gaseous MoO2F2, name: difluorodioxomolybdenum; ωB97M-V//ωB97X-D3(BJ); O 2p share of the orbital emptied by vertical ionization: 98 %; root-mean-square radius of the orbital emptied by vertical ionization: 1.5 Å
thermal (plasma-free) ALD of Ru on Ru(10-11), Ru(tmm)(CO)3 + NH3 chemistry, doses: 10 Pa for 2 s then 100 Pa for 10 s, with 5 s purges, tmm: trimethylenemethane; a mean-field microkinetic model on r2SCAN+rVV10//rev-vdW-DF2 (worse than guessing on published processes) (remark: this model missed its lab check; the model has no sink for the precursor's carbon, so any that stays limits growth; no growth of Ru, with solid C favoured; that may be false, as this functional puts deposition too far uphill; not yet steady); net Ru growth per cycle (100 °C): 0.00 atoms/nm²
a-InGaZnO4 obtained at a quenching rate of 3 K ps⁻¹, O atom (bonded to 2 In and 1 Ga; to 3 In and 1 Ga without the defect; 3.92 Å from the defect) at interstitial H (charge -1; as a hydroxyl; nearest metals Ga at 2.4 Å, Ga at 2.4 Å, Zn at 2.5 Å, In at 3.1 Å and In at 3.2 Å); DFT (r2SCAN) (remark: such values missed their lab check; a learned potential made the glass; metals trap two of the electrons, and in HSE06 such forms are almost never as stable as charge +1; includes a lasting rearrangement of the glass; the sign means little, as η is near 1); quadrupole coupling C_Q of ¹⁷O: 4.40 MHz; field-gradient asymmetry η: 0.97
clean α-Al2O3(0001) surface, C atom (in C2H7Si; bonded to 3 H and Si; one of 2 alike) of reacted SiHMe3 (split into C2H7Si (on Al and O) and CH3 (on Al)), θ = 0.73 nm⁻²; r2SCAN ΔSCF on r2SCAN+rVV10 geometries (remark: not checked against measurements; other products may be lower); core-level C 1s binding-energy shift (relative to C bonded to 3 H and Si in gaseous SiHMe3): -0.58 eV; initial-state part of the C 1s shift (relative to C bonded to 3 H and Si in gaseous SiHMe3): 0.42 eV; final-state (screening) part of the C 1s shift (relative to C bonded to 3 H and Si in gaseous SiHMe3): -1.00 eV